DFT results

Task: estimate the DFT-r2SCAN result for monoclinic Ba6AgIn2N [P21/c, #14].
Answer: Vzz at the Ag nucleus 1.89 ×10²¹ V/m², EFG asymmetry parameter η at the Ag site 0.45, Vzz at the In nucleus -3.02 ×10²¹ V/m², EFG asymmetry parameter η at the In site 0.92, absolute value of eQV_zz/h at the indium nucleus 56.3 MHz and position of the highest-frequency peak in the indium NQR spectrum 8.71 MHz

Q: What does DFT-r2SCAN give for MgPtAu2O4 [P2/m]?
A: The bulk elastic modulus is 154 GPa.

Task: estimate the r2SCAN+rVV10 result for trigonal Ta2NbTe2Se4 [P3m1, #156].
Answer: computed energy band gap 0.00 eV

Task: estimate the r2SCAN+rVV10 result for triclinic C11H12ClF3N2O2RuS [P-1, #2].
Answer: minimum H–C interatomic distance 1.08 Å, minimum N–C interatomic distance 1.15 Å, minimum C–F interatomic distance 1.34 Å, shortest C–C distance 1.41 Å, minimum O–S interatomic distance 1.44 Å and minimum N–Ru interatomic distance 2.03 Å